Computed values

Formula  Symmetry  Functional  Formation enthalpy [eV atom⁻¹]
KTaSiO$_5$  P4$_1$  r2SCAN meta-GGA  -2.97
Li$_2$CoF$_4$  I4/mmm  r2SCAN+U  -2.78